Simulation summary

1. La2MgRh2 (Immm): r²SCAN unscreened free-carrier plasma energy ħω_p 3.79 eV, minimum principal-axis bare plasma energy ħω_p,min 3.61 eV, lowest bulk plasmon energy 9.45 eV, solar energy absorption of an opaque layer 46 %, VLT (10 nm film) 27 %, energy width ΔE of the hyperbolic window 0.00 eV
2. Ra2AcUO6 (Fm-3m): HSE06 calculated E$_{g}$ 3.37 eV
3. BaNiIrP2 (I-4m2): r²SCAN optical reflectivity R at 450 nm 32 %, optical reflectivity R at 550 nm 29 %, optical reflectivity R at 633 nm 39 %, optical reflectivity R at 650 nm 42 %
4. cadmium gold fluoride CdAu$_{2}$F$_{8}$ (No. 124): r2SCAN shifted to the HSE06 gap real part of the refractive index at 589 nm with the electric field perpendicular to c 1.65, n$_{c}$(589 nm) 1.76
5. intermetallic NiGa$_{2}$ (No. 225): r²SCAN calculated E$_{g}$ 0.00 eV
6. intermetallic TiRu$_{5}$Ga$_{4}$ (No. 123): r²SCAN Ru–Ga nearest-neighbor distance 2.60 Å, Ti–Ru nearest-neighbor distance 2.62 Å
7. thallium lanthanum plutonium telluride Tl$_{3}$La$_{2}$PuTe$_{6}$ (No. 12): r2SCAN+rVV10 Pu–Te nearest-neighbor distance 3.16 Å, La–Te nearest-neighbor distance 3.22 Å, Tl–Te nearest-neighbor distance 3.44 Å
8. intermetallic FePt$_{12}$Sn$_{3}$ (No. 123): r²SCAN mean atomic volume 15.9 Å³ per atom